First-principles data

Compound	System	Method	Remark	Result
OH-terminated amorphous InGaZnO4 (6.9 OH nm⁻²)	surface Ga atom (bonded to 5 O; 4.4 Å below the adsorbate-free surface's top heavy atom) beside reacted GaCl3 (split into Cl2Ga (on O) and Cl (on Zn)), adsorbed at an areal density of 0.86/nm²	r²SCAN ΔSCF on r²SCAN+rVV10 geometries	its lab check passed, but had no case like this; one small patch, and a learned potential made the glass; the surface is metastable, as it has a lower form; other products may be lower	gallium 2p3/2 core-electron binding energy shift (ΔCEBE) from the same level in the substrate 0.18 eV; Ga 2p3/2 BE shift from the substrate line (initial-state part only) 0.05 eV; Ga 2p3/2 final-state shift vs. the substrate line 0.13 eV
bare GaAs(110)	surface Ga atom (bonded to 3 As, and to N of the adsorbate; 0.1 Å below the adsorbate-free surface's top heavy atom) beside the adsorbed product of the step SiMe3(NMe2) → SiMe3* + NMe2*, coverage 0.74 per nm²	PBEsol ΔSCF on r²SCAN+rVV10 geometries	its lab check passed, but had no case like this; the product may have lower forms	gallium 2p3/2 core-electron binding energy shift (ΔCEBE) from the same level in the substrate -0.31 eV
gaseous gallium monochloride (GaCl)	Ga atom (bonded to Cl), molecule in isolation	HSE06 ΔSCF on r²SCAN+rVV10 geometries	its lab check passed, but lacked some of these elements	Ga 2p3/2 binding energy minus that of Ga bonded to 3 C in gaseous trimethylgallium 2.29 eV
α-cristobalite SiO2(101) with 4.9 single silanols per nm²	Ga atom (in C2H6GaO; bonded to O and C, and to 2 O of the surface) of the adsorbed product of the step O-GaEt2* + H2O → O-GaEt(OH)* + C2H6 (earlier: GaEt3 binds at O-H and loses Et as C2H6), coverage 0.61 per nm²	HSE06 ΔSCF on r²SCAN+rVV10 geometries	not checked against measurements; the product may have lower forms	core-level Ga 2p3/2 binding-energy shift (relative to Ga bonded to 3 C in gaseous GaEt3) 0.83 eV
bare (010)-oriented β-Ga2O3 surface	surface Ga atom (bonded to 3 O, and to O of the adsorbate; 0.1 Å below the adsorbate-free surface's top heavy atom) beside the adsorbed product of the step MoO2Cl2 → MoO2Cl* + Cl*, adsorbed at an areal density of 0.73/nm²	PBEsol ΔSCF on r²SCAN+rVV10 geometries	its lab check passed, but had no case like this; the surface is metastable, as it has a lower form; the product may have lower forms	gallium 2p3/2 core-electron binding energy shift (ΔCEBE) from the same level in the substrate -0.10 eV
bare (0001) surface of α-Al2O3	Ga atom (bonded to 3 C, and to O of the surface) of intact adsorbed GaMe3, adsorbed at an areal density of 0.73/nm²	r²SCAN ΔSCF on r²SCAN+rVV10 geometries	not checked against measurements; at best metastable, as a reacted form is lower	Ga 2p3/2 binding energy minus that of Ga bonded to 3 C in gaseous trimethylgallium -0.46 eV; initial-state part of the Ga 2p3/2 shift (relative to Ga bonded to 3 C in gaseous GaMe3) 0.57 eV; final-state (screening) part of the Ga 2p3/2 shift (relative to Ga bonded to 3 C in gaseous GaMe3) -1.03 eV
OH/H-terminated Si(100)-(2×1) (one of each per dimer, all OH on the same side of the dimer row)	Ga atom (bonded to 3 C, and to O of the surface) of intact adsorbed GaEt3, adsorbed at an areal density of 0.85/nm²	HSE06 ΔSCF on r²SCAN+rVV10 geometries	not checked against measurements	core-level Ga 2p3/2 binding-energy shift (relative to Ga bonded to 3 C in gaseous GaEt3) -2.12 eV
gaseous gallium triiodide (GaI3)	Ga atom (bonded to 3 I), isolated molecule	PBEsol ΔSCF on r²SCAN+rVV10 geometries	its lab check passed, but lacked some of these elements	Ga 2p3/2 binding energy minus that of Ga bonded to 3 C in gaseous trimethylgallium 1.89 eV